First-principles data

Ir(111) (clean surface), B atom (in BH; bonded to H, and to 3 Ir of the surface) of reacted BH3 (split into BH (on Ir) and 2 × H (on Ir)), adsorption density 0.98 nm⁻²; RPBE ΔSCF on r2SCAN+rVV10 geometries (remark: its lab check passed, but had no case like this; other products may be lower); EB(B 1s) (EF = 0, calibrated to one experimental line) 188.80 eV
α-cristobalite SiO2(101) with 4.9 single silanols per nm², B atom (in BCl3HHfO2; bonded to 2 O, and to O of the surface) of the adsorbed product of the step B-O-H* + HfCl4 → B-O-HfCl3* + HCl (earlier: BCl3 binds at O-H and loses Cl as HCl, then H2O replaces the grafted group's Cl with OH, releasing HCl (twice)), coverage 0.61 per nm²; PBEsol ΔSCF on r2SCAN+rVV10 geometries (remark: its lab check passed, but had no case like this; the product may have lower forms); B 1s core ionization energy (relative to the vacuum level of the surface with no adsorbate, calibrated using one experimental peak) 198.76 eV
W(110) (clean surface), B atom (in BCl; bonded to Cl, and to 4 W of the surface) of reacted BCl3 (split into BCl (on W) and 2 × Cl (on W)), adsorption density 0.88 nm⁻²; PBEsol ΔSCF on r2SCAN+rVV10 geometries (remark: its lab check passed, but had no case like this; other products may be lower); EB(B 1s) (EF = 0, calibrated to one experimental line) 188.72 eV